DFT results

Sc_Al in cubic ordered In0.25Al0.75As (P-43m) (an ordered alloy) was studied in hybrid DFT (HSE06), where its distance from the Sc atom to its nearest neighbour, As (charge 0) equals 2.60 Å and its displacement of the Sc atom from the lattice site (charge 0) equals 0.01 Å.